DFT results

According to r2SCAN+rVV10, Mg5In6O24P4 (space group C2/m) has a formation enthalpy of -2.46 eV atom⁻¹.

According to r2SCAN+U+rVV10, Cu2InO4 (copper indium oxide) (space group I41/a) has a D_calc of 7.10 g cm⁻³ and a decomposition energy (negative if stable) of 19 meV per atom.

At the r2SCAN level, M-fergusonite NbLuO4 shows a compression modulus of 162 GPa.

According to PBEsol, RbHf2N3 (space group P-3m1) has a formation enthalpy of -1.43 eV atom⁻¹.

At the r2SCAN level, BiNb2O6 (bismuth niobium oxide) (space group Pnma) shows a compression modulus of 103 GPa.

According to r2SCAN, the (10-11) surface of Ba13Au14Bi14 intermetallic (space group P-3) has a vacuum work function of 3.77 eV.

According to HSE06, LaAlBr6 (lanthanum aluminum bromide) (space group P4122) has a calculated energy gap of 4.89 eV.

According to r2SCAN, the LaYB2O6 (10-14) surface (space group R-3) has an IP of 6.08 eV.

At the HSE06 level, Pb3O4H2 (space group P-421c) shows a calculated minimum direct energy gap of 3.86 eV.

According to r2SCAN, TaMo2N4 (space group P-3m1) has a D_calc of 9.09 g cm⁻³, a decomposition energy (negative if stable) of 535 meV per atom, a cohesive energy of 5.80 eV atom⁻¹ and a total DOS at the Fermi energy of 0.48 per eV per atom.

According to r2SCAN+U, Na15W4O20 (sodium tungsten oxide) (space group P-1) has a volume of 12.3 Å3/atom.

At the r2SCAN+rVV10 level, YNiSi2 (yttrium nickel silicide) (space group Cmcm) shows a magnetic moment per atom of 0.00 μB per atom.

According to r2SCAN+rVV10, the In7GdTeSe19 (20-1) surface (space group P21) has an IP of 5.47 eV.

At the r2SCAN level, BaPd2Se3 (barium palladium selenide) (space group P41212) shows a volume of 27.1 Å3/atom.

At the r2SCAN level, the GeSi (101) surface (space group P21) shows a surface energy per unit area of 1.41 J m⁻².

According to HSEsol, RbTh2P3 (rubidium thorium phosphide) (space group P63/mmc) has a formation enthalpy of -1.21 eV atom⁻¹.

According to r2SCAN, LaNb3O6 (space group P-62m) has a D_calc of 6.26 g cm⁻³, a decomposition energy (negative if stable) of -50 meV per atom and a cohesive energy of 7.02 eV atom⁻¹.

At the r2SCAN level, Ni2SiP (space group P21/m) shows a magnetic moment per atom of 0.00 μB per atom.

According to r2SCAN, the (150) surface of LuCu intermetallic (space group Cmcm) has a surface energy per unit area of 1.34 J m⁻².

According to r2SCAN, the (104) surface of BaRhPdInPb (space group P4/nmm) has a surface energy per unit area of 0.85 J m⁻².

At the r2SCAN level, Sc5GeNb18S36 (space group P312) shows a formation enthalpy of -1.53 eV atom⁻¹.

According to r2SCAN, Sc6HfSe8 (scandium hafnium selenide) (space group P4332) has a formation enthalpy of -1.79 eV atom⁻¹.

According to HSE06, Bi2Cr5O18 (bismuth chromium oxide) (space group P1) has a calculated minimum direct energy gap of 2.90 eV and a calculated Eg (with SOC) of 2.94 eV.

According to r2SCAN, Fe5Sn3 intermetallic (space group P63/mcm) has a largest atom-resolved magnetic moment of 2.88 μ_B, a saturation magnetisation μ_0M_s of 0.74 T, a magnitude of the spin polarization at the Fermi level of 34 % and an energy by which FM order is favored over the best competing order of -16 meV per magnetic atom. As measured, Fe5Sn3 (B8_2, P63/mmc) has an ordered moment of 2.1 μB (for Fe, 77 K).

At the r2SCANh level, Sr2PbAl2O3 (strontium lead aluminum oxide) (space group R32) shows a volume of 19.9 Å3/atom.

At the r2SCAN+rVV10 level, Ge2SeS (space group R3m) shows a D_calc of 4.74 g cm⁻³, a decomposition energy (negative if stable) of 22 meV per atom and a cohesive energy of 3.72 eV atom⁻¹.

At the r2SCAN level, the (301) surface of AcNi2As2 (actinium nickel arsenide) (space group Imm2) (spin-restricted) shows a surface energy per unit area of 0.97 J m⁻².

According to r2SCAN+rVV10, In15GaN16 (indium gallium nitride) (space group P3m1) has a D_calc of 6.89 g cm⁻³, a decomposition energy (negative if stable) of 12 meV per atom and a cohesive energy of 3.89 eV atom⁻¹.

According to r2SCAN, AgIr2P2Cl (space group I4/mmm) has a calculated energy gap of 0.00 eV.

At the r2SCAN level, Ni2CuAl intermetallic (space group I4/mmm) shows a compression modulus of 187 GPa.

At the r2SCAN level, pyrochlore Ru2In2O7 shows a compression modulus of 211 GPa.

According to r2SCAN, GaAl2N3 (gallium aluminum nitride) (space group Cc) has a D_calc of 4.27 g cm⁻³, a decomposition energy (negative if stable) of 17 meV per atom and a cohesive energy of 5.35 eV atom⁻¹.